Simulation summary

* Ni6HfGe6 in #191, biaxial ε∥ = -0.75%, (0001) plane: PBEsol DOS within ~0.4 eV of EF 0.584 states/eV per atom, strain-induced change in total energy 1.663 meV atom⁻¹, mean in-plane stress (negative in compression) -2.516 GPa
* CoAg in #123: PBEsol+SOC theoretical electronic band gap 0.00 eV
* Zr5Cu3 in P4/mmm, +1% biaxial strain in the (001) plane: LAK DOS within ~0.2 eV of EF 0.856 states/eV per atom
* TiZr2SrBa2O9 in #164, lattice fixed to that of Ba2SrZr2PbO9: evGW@r2SCAN theoretical electronic band gap 4.80 eV
* ZrFe2Cu6S8 in #115: BEEF-vdW (remark: not the ground state) theoretical electronic band gap 0.00 eV
* AlNaSe2 in #122: PET-MAD-S 1.6 (machine-learned potential) (remark: without LO-TO splitting) maximum zone-center phonon frequency (no LO-TO splitting) 382 1/cm
* Pd3SeS5 in #146, biaxial ε∥ = +2%, (0001) plane: r2SCAN+D3(BJ) lattice parameter a 6.333 Å, c lattice constant 13.90 Å, density ρ 5.763 g/cc, mean nearest-neighbour distance 2.422 Å, shortest bond length from Se to its first coordination sphere 2.503 Å, longest center-to-vertex distance in the Se coordination polyhedron 2.503 Å
* Cr5Sc in #12: HISS mean atomic volume 12.5 Å³ per atom